Calculated properties

Calculations on NbZn2In [P4/mmm, #123] (on the lattice of NbZn2Al) with PBEsol yield an elastic constant C13 of 127.8 GPa, an elastic constant C33 of 290.7 GPa, an elastic constant C44 of 109.3 GPa, a Poisson's ratio (Hill average) of 0.278, a longitudinal speed of sound in a polycrystal of 5.960 km/s and a transverse speed of sound in a polycrystal of 3.304 km/s.

Calculations on CaAl2Te4 [I422, #97] with PBEsol yield an elastic constant C13 of 17.36 GPa, an elastic constant C33 of 86.12 GPa, an elastic constant C44 of 20.95 GPa and a Poisson's ratio (Hill average) of 0.274.

Calculations on Al7As4Sb3 [R3, #146] with PBEsol yield an elastic constant C13 of 33.69 GPa, an elastic constant C33 of 122.7 GPa, an elastic constant C44 of 30.40 GPa, a Poisson's ratio (Hill average) of 0.270, a Vickers hardness (empirical estimate) of 5.177 GPa and a longitudinal speed of sound in a polycrystal of 5.222 km/s.

Calculations on Cs2YScO4 [P-3m1, #164] with PBEsol yield an elastic constant C13 of 36.94 GPa, an elastic constant C33 of 176.4 GPa, an elastic constant C44 of 27.30 GPa, a Poisson's ratio (Hill average) of 0.283, a longitudinal speed of sound in a polycrystal of 5.255 km/s and a transverse speed of sound in a polycrystal of 2.890 km/s.

Calculations on MgPtO3 [P6_322, #182] with PBEsol yield an elastic constant C13 of 65.55 GPa, an elastic constant C33 of 358.5 GPa, an elastic constant C44 of 17.80 GPa, a Poisson's ratio (Hill average) of 0.350, a longitudinal speed of sound in a polycrystal of 4.685 km/s and a transverse speed of sound in a polycrystal of 2.249 km/s.

With PBEsol, we obtain for CdZn5S5Se [P3m1, #156] an elastic constant C13 of 44.79 GPa, an elastic constant C33 of 139.8 GPa, an elastic constant C44 of 23.74 GPa, a Poisson's ratio (Hill average) of 0.323, a longitudinal speed of sound in a polycrystal of 4.921 km/s and a transverse speed of sound in a polycrystal of 2.515 km/s.

With PBEsol, we obtain for Mn2NiGaN [P4/mmm, #123] an elastic constant C13 of 120.1 GPa, an elastic constant C33 of 339.3 GPa, an elastic constant C44 of 65.09 GPa, a largest spin moment on one atom of 1.607 μB, a magnetocrystalline anisotropy (positive for an easy axis) of -0.002 meV/atom and a magnetocrystalline anisotropy per volume (positive for an easy axis) of -0.026 MJ/m³.

With PBEsol, we obtain for SrFeSn2Ge [I4mm, #107] an elastic constant C13 of 49.45 GPa, an elastic constant C33 of 107.9 GPa, an elastic constant C44 of 23.67 GPa, a largest spin moment on one atom of 0.735 μB, a Poisson's ratio (Hill average) of 0.324 and a longitudinal speed of sound in a polycrystal of 3.828 km/s.

With LDA, we obtain for Cs2TlCl5 [I4mm] an elastic constant C13 of 17.86 GPa, an elastic constant C33 of 24.97 GPa, an elastic constant C44 of 5.23 GPa, a Poisson's ratio (Hill average) of 0.373, a longitudinal speed of sound in a polycrystal of 2.503 km/s and a transverse speed of sound in a polycrystal of 1.126 km/s.

Calculations on UPt2Al3 [P6/mmm] with PBEsol (remark: not the ground state) yield an elastic constant C13 of 99.51 GPa, an elastic constant C33 of 308.4 GPa, an elastic constant C44 of 82.19 GPa, a largest spin moment on one atom of 1.710 μB, a Poisson's ratio (Hill average) of 0.282 and a longitudinal speed of sound in a polycrystal of 4.695 km/s.

With r2SCAN+D3(BJ), we obtain for Kr [P6_3/mmc, #194] an elastic constant C13 of 1.35 GPa, an elastic constant C33 of 6.75 GPa, an elastic constant C44 of 1.64 GPa and a Poisson's ratio (Hill average) of 0.249.

Calculations on HgIrF6 [R-3] with PBEsol yield an elastic constant C13 of 25.77 GPa, an elastic constant C33 of 49.12 GPa, an elastic constant C44 of 14.73 GPa, a largest spin moment on one atom of 0.551 μB, a Poisson's ratio (Hill average) of 0.364 and a longitudinal speed of sound in a polycrystal of 2.288 km/s.

Calculations on NaBaAs [P-62m, #189] with PBEsol yield an elastic constant C13 of 20.58 GPa, an elastic constant C33 of 69.08 GPa, an elastic constant C44 of 26.59 GPa, a Poisson's ratio (Hill average) of 0.225, a longitudinal speed of sound in a polycrystal of 3.786 km/s and a transverse speed of sound in a polycrystal of 2.255 km/s.

Calculations on Cu2MoSe4 [I-42m, #121] with LDA yield an elastic constant C13 of 15.25 GPa, an elastic constant C33 of 36.42 GPa, an elastic constant C44 of 11.65 GPa and a Poisson's ratio (Hill average) of 0.254.

Calculations on InGeS3 [P-31m, #162] with rev-vdW-DF2 yield an elastic constant C13 of 9.74 GPa, an elastic constant C33 of 32.16 GPa, an elastic constant C44 of 7.05 GPa and a Poisson's ratio (Hill average) of 0.269.

With r2SCAN+D3(BJ), we obtain for CdTe [P-3m1] an elastic constant C13 of 9.25 GPa, an elastic constant C33 of 29.28 GPa, an elastic constant C44 of 5.33 GPa and a Poisson's ratio (Hill average) of 0.308. Measurements on CdTe (zincblende, F-43m) find a Poisson's ratio of 0.41.

Calculations on XeF4 [I4/m, #87] with rVV10 yield an elastic constant C13 of 5.89 GPa, an elastic constant C33 of 31.21 GPa, an elastic constant C44 of 5.19 GPa and a Poisson's ratio (Hill average) of 0.279.

With r2SCAN, we obtain for In4AlP3As2 [I-4m2, #119] an elastic constant C13 of 52.16 GPa, an elastic constant C33 of 97.50 GPa, an elastic constant C44 of 46.56 GPa, a Poisson's ratio (Hill average) of 0.278, a Vickers hardness (empirical estimate) of 5.333 GPa and a longitudinal speed of sound in a polycrystal of 4.929 km/s.

With PBEsol, we obtain for LiLa2CuO2S2 [P-4m2, #115] an elastic constant C13 of 56.34 GPa, an elastic constant C33 of 106.9 GPa, an elastic constant C44 of 42.12 GPa, a Poisson's ratio (Hill average) of 0.267, a longitudinal speed of sound in a polycrystal of 5.099 km/s and a transverse speed of sound in a polycrystal of 2.877 km/s.

Calculations on KNaPH [P3m1] with PBEsol yield an elastic constant C13 of 4.21 GPa, an elastic constant C33 of 30.00 GPa, an elastic constant C44 of 4.95 GPa, a Poisson's ratio (Hill average) of 0.281, a longitudinal speed of sound in a polycrystal of 4.267 km/s and a transverse speed of sound in a polycrystal of 2.354 km/s.

With r2SCAN, we obtain for Ga2O6BrCl [R3m, #160] an elastic constant C13 of 10.81 GPa, an elastic constant C33 of 16.53 GPa, an elastic constant C44 of 11.85 GPa, a Poisson's ratio (Hill average) of 0.247, a longitudinal speed of sound in a polycrystal of 3.105 km/s and a transverse speed of sound in a polycrystal of 1.799 km/s.

Calculations on Li3VS3Te [R3m] with r2SCAN yield an elastic constant C13 of 8.98 GPa, an elastic constant C33 of 13.77 GPa, an elastic constant C44 of 9.26 GPa, a Poisson's ratio (Hill average) of 0.286, a longitudinal speed of sound in a polycrystal of 2.967 km/s and a transverse speed of sound in a polycrystal of 1.623 km/s.

With r2SCAN, we obtain for MgTlAlTe4 [I-4] an elastic constant C13 of 19.42 GPa, an elastic constant C33 of 38.43 GPa, an elastic constant C44 of 19.09 GPa, a Poisson's ratio (Hill average) of 0.267, a longitudinal speed of sound in a polycrystal of 2.934 km/s and a transverse speed of sound in a polycrystal of 1.656 km/s.

Calculations on Pu2Au2In [P4/mbm, #127] with PBEsol (remark: not the ground state) yield an elastic constant C13 of 77.41 GPa, an elastic constant C33 of 102.6 GPa, an elastic constant C44 of 45.39 GPa, a largest spin moment on one atom of 4.988 μB, a Poisson's ratio (Hill average) of 0.347 and a longitudinal speed of sound in a polycrystal of 2.939 km/s.

Calculations on LiMgBN2 [I-4m2, #119] with HSEsol yield an elastic constant C13 of 71.09 GPa, an elastic constant C33 of 187.9 GPa, an elastic constant C44 of 11.66 GPa, a Poisson's ratio (Hill average) of 0.365, a longitudinal speed of sound in a polycrystal of 8.194 km/s and a transverse speed of sound in a polycrystal of 3.775 km/s.

With LDA, we obtain for TiSe2 [R-3m, #166] an elastic constant C13 of 19.82 GPa, an elastic constant C33 of 53.58 GPa, an elastic constant C44 of 1.54 GPa and a Poisson's ratio (Hill average) of 0.355.

Calculations on TaRu3 [I4/mmm, #139] with PBEsol yield an elastic constant C13 of 230.4 GPa, an elastic constant C33 of 446.2 GPa, an elastic constant C44 of 187.3 GPa, a Poisson's ratio (Hill average) of 0.295, a longitudinal speed of sound in a polycrystal of 5.954 km/s and a transverse speed of sound in a polycrystal of 3.209 km/s.

Calculations on LaTiP2 [R-3m] with PBEsol yield an elastic constant C13 of 83.41 GPa, an elastic constant C33 of 175.1 GPa, an elastic constant C44 of 87.29 GPa, a Poisson's ratio (Hill average) of 0.267, a longitudinal speed of sound in a polycrystal of 5.947 km/s and a transverse speed of sound in a polycrystal of 3.353 km/s.

Calculations on CrPtPd6 [P4/mmm, #123] with PBEsol yield an elastic constant C13 of 172.6 GPa, an elastic constant C33 of 250.8 GPa, an elastic constant C44 of 99.12 GPa, a largest spin moment on one atom of 2.710 μB, a Poisson's ratio (Hill average) of 0.344 and a longitudinal speed of sound in a polycrystal of 4.839 km/s.

Calculations on Mn6ZnGe [P-6m2] with r2SCAN yield an elastic constant C13 of 31.99 GPa, an elastic constant C33 of 152.2 GPa, an elastic constant C44 of 60.09 GPa, a largest spin moment on one atom of 3.808 μB, a Poisson's ratio (Hill average) of 0.180 and a longitudinal speed of sound in a polycrystal of 4.571 km/s.

With PBEsol, we obtain for Cs2SnCl2At2 [I4/mmm, #139] an elastic constant C13 of 4.51 GPa, an elastic constant C33 of 24.91 GPa, an elastic constant C44 of 0.65 GPa and a Poisson's ratio (Hill average) of 0.365.

With PBEsol, we obtain for MgCdC2N4 [R-3m, #166] an elastic constant C13 of 76.41 GPa, an elastic constant C33 of 319.0 GPa, an elastic constant C44 of 7.41 GPa and a Poisson's ratio (Hill average) of 0.387.